Calculated properties

the aqueous cleavage of the Si-Ge bond of SiF3-GeH3 (a cluster model of SiGe) by F⁻, 3 further explicit waters, etchant at 1 mol/L, associative path
functional: ωB97M-V/SMD//B3LYP-D4
remark: this method missed its lab check; the change with temperature is unreliable; ωB97M-V's barriers for Ge and SiGe are far above those from measured etch rates
overall free-energy barrier ΔG‡ (80 °C, largest climb from the reactants or any earlier minimum): 53.7 kJ/mol
log10 k (Eyring, per bond, k in s⁻¹, 80 °C, 1 M etchant): 4.9